First-principles data

a free-standing (101) film of 8 cation layers cut from monoclinic (P21/c) ZrO2, with 3 H2O taken up on each face per 42 Å² cell; r2SCAN on r2SCAN+rVV10 geometries (remark: not checked against measurements); E_rel w.r.t. monoclinic P21/c bulk and H2O(g) at 0 K: -3.7 meV per cation
slab model of the tetragonal Hf0.5Zr0.5O2 (100) surface (P42/nmc, free-standing, 8 cation layers), indexing cell: 3.6 × 3.6 × 5.2 Å, cation order: alternating Hf/Zr planes, H2O coverage: 4 per 37 Å² cell on each face; r2SCAN+rVV10 (remark: not checked against measurements; it may have no barrier to the lower form; only metastable); E_rel w.r.t. monoclinic P21/c bulk and H2O(g) at 0 K: -51.9 meV per cation; relative energy (vs. this slab's lowest-energy structure found): 12 meV per cation
slab model of the tetragonal HfO2 (001) surface (P42/nmc, free-standing, 6 cation layers), hkl in the 3.6 × 3.6 × 5.2 Å cell setting, 4 H2O/25 Å² adsorbed on each face; PBEsol on r2SCAN+rVV10 geometries (remark: not checked against measurements; it may have no barrier to the lower form; only metastable); E_rel w.r.t. monoclinic P21/c bulk and H2O(g) at 0 K: -127.9 meV per cation